Simulation summary

an O vacancy in amorphous Ga-Zn oxide (Ga:Zn = 5:1), 32 sampled sites that can trap electrons, Fermi level at the conduction band minimum / HISS (remark: a learned potential made the glass; not checked against measurements) / percentage of sites with q = 0 as the lowest-energy charge state 100 %
a-Ga$_{2}$O$_{3}$ containing one V_O, 32 electron-trapping sites sampled, Fermi level at the CBM / HISS (remark: a learned potential made the glass; not checked against measurements) / percentage of sites with q = 0 as the lowest-energy charge state 100 %
an O vacancy in amorphous Ga-Zn oxide (Ga:Zn = 2:1), 32 sampled sites that can trap electrons, Fermi level at the conduction band minimum / DFT-HSE06 (remark: a learned potential made the glass; not checked against measurements) / percentage of sites with q = 0 as the lowest-energy charge state 94 % / percentage of sites with q = +2 as the lowest-energy charge state 6 %
oxygen vacancy occupied by two hydrogen atoms in low-density amorphous InGaZnO$_{4}$ (4.75 g/cm³), 8 electron-trapping sites sampled, Fermi level at the CBM / DD-PBE0 (remark: a learned potential made the glass; not checked against measurements) / percentage of sites with q = 0 as the lowest-energy charge state 88 % / percentage of sites with q = +2 as the lowest-energy charge state 12 %
two H sitting in one O vacancy of amorphous In-Ga oxide having In:Ga = 1:2, 8 electron-trapping sites sampled, Fermi level at the CBM / HISS (remark: a learned potential made the glass; not checked against measurements) / percentage of sites with q = 0 as the lowest-energy charge state 62 % / percentage of sites with q = +2 as the lowest-energy charge state 38 %